Calculated properties

gaseous BH3(NMe3), name: trihydrido(trimethylamine)boron | G0W0@ωB97X-D3(BJ)//ωB97X-D3(BJ) (remark: not checked against measurements) | binding energy of occupied level 9 (counted from the highest, with levels of like energy grouped): 21.1 eV | binding energy of occupied level 10 (counted from the highest, with levels of like energy grouped): 23.9 eV | binding energy of occupied level 11 (counted from the highest, with levels of like energy grouped): 30.1 eV
gaseous SiH(OEt), name: ethoxohydridosilicon | G0W0@ωB97X-D3(BJ)//ωB97X-D3(BJ) (remark: not checked against measurements) | binding energy of occupied level 9 (counted from the highest, with levels of like energy grouped): 21.0 eV | binding energy of occupied level 10 (counted from the highest, with levels of like energy grouped): 24.6 eV | binding energy of occupied level 11 (counted from the highest, with levels of like energy grouped): 31.4 eV